Computed values

a shorted capacitor of tetragonal (P4mm) PbTiO3 (001) between Ag(001) electrodes (16 cation planes thick, ending in TiO2 below and PbO above, fcc Ag strained to fit the film, abrupt single-domain model, polarized toward the top interface, at the interface that the polarization points away from) was studied in r2SCAN+rVV10 (remark: not checked against measurements; the electrode is strained by up to 5.0%), where its density of atomic contacts across the interface between film-side O and electrode-side Ag equals 13.3 per nm², its length of the shortest contact between oxygen in the film and silver in the electrode equals 2.24 angstrom, its average length of interfacial contacts between O atoms of the film and Ag atoms of the electrode equals 2.24 angstrom, its density of atomic contacts across the interface between film-side Ti and electrode-side Ag equals 26.6 per nm², its length of the shortest contact between titanium in the film and silver in the electrode equals 3.22 angstrom and its average length of interfacial contacts between Ti atoms of the film and Ag atoms of the electrode equals 3.22 angstrom.